Simulation summary

r²SCAN+rVV10 run on Ti4GaC2O (P-6m2) finished: energy of formation = -1.47 eV/atom